Simulation summary

* hexagonal ZrTe(10-11)/hexagonal Ru(0001) interface: r2SCAN+rVV10 W_sep 3.45 J/m², closest atomic contact across the interface 2.53 Å, Φ(ZrTe) − Φ(Ru) -1.86 eV
* Cmc21 MoP2(010) on I4/mcm Cr5B3(101), fit 3: r2SCAN+rVV10 W_sep 3.34 J/m², closest atomic contact across the interface 1.84 Å, Φ(MoP2) − Φ(Cr5B3) 0.0650 eV
* TiSi2(010) [Fddd]/trigonal SrMg2As2(10-11) interface: r2SCAN+rVV10 closest atomic contact across the interface 2.50 Å, interface dipole (ID) 1.76 eV
* Fm-3m Ag(100) on Cmcm BaZnOS(010): r2SCAN+rVV10 with HSE06 band edges (remark: this method failed a lab check: a barrier's change between two metals on one substrate) n-type SBH 0.716 eV, p-type SBH 2.66 eV
* tetragonal Nb3Si2(111)/tetragonal Hf5Te4(110) interface: r2SCAN+rVV10 W_sep 2.28 J/m², closest atomic contact across the interface 2.65 Å, Φ(Nb3Si2) − Φ(Hf5Te4) 0.545 eV
* tetragonal AlInP2(112) [zincblende (110)]/tetragonal CuGaSe2(110) interface, lattice match 2: r2SCAN+rVV10 W_sep 1.55 J/m², closest atomic contact across the interface 2.21 Å, interface dipole (ID) -0.119 eV
* rhombohedral Y2C(0001)/cubic Cu(111) interface, lattice match 4: r2SCAN+rVV10 W_sep 2.90 J/m², closest atomic contact across the interface 2.74 Å, Φ(Y2C) − Φ(Cu) -1.11 eV
* Pa-3 RuTe2(100) on P63mc BeO(11-20): r2SCAN+rVV10 with HSE06 band edges band offset VBM(RuTe2) − VBM(BeO) 2.86 eV, band offset CBM(RuTe2) − CBM(BeO) -6.03 eV
* cubic Al(110)/triclinic Mg2V2O7(001) interface, lattice match 3: r2SCAN+rVV10 with HSE06 band edges (remark: this method failed a lab check: a barrier's change between two metals on one substrate) n-type SBH 0.420 eV, p-type SBH 3.80 eV
* cubic RuAl(100)/cubic MgO(100) interface, lattice match 2: r2SCAN+rVV10 with HSE06 band edges (remark: this method failed a lab check: a barrier's change between two metals on one substrate) n-type SBH 3.12 eV, p-type SBH 3.57 eV
* rhombohedral Cs2O(0001)/cubic InP(111)B interface: r2SCAN+rVV10 with HSE06 band edges band offset VBM(Cs2O) − VBM(InP) -0.0964 eV, band offset CBM(Cs2O) − CBM(InP) 0.789 eV
* R-3m Sb2Te3(0001) on P42/mnm SnO2(101): r2SCAN+rVV10 W_sep 0.451 J/m², closest atomic contact across the interface 2.82 Å, interface dipole (ID) -1.07 eV